First-principles data

| formula | space group | method | remark | mixing energy relative to CdO and CoO in the Fm-3m structure [meV/atom] |
|---|---|---|---|---|
| Cd3CoO4 | Pm-3m | PBEsol | not the ground state; doubtful: the cell and its end members may not have kept one structure | 132.0 |
| tetragonal CdCoO2 | P4/mmm | RPA@r2SCAN | doubtful: it includes the strain energy of another functional's geometry | 140.4 |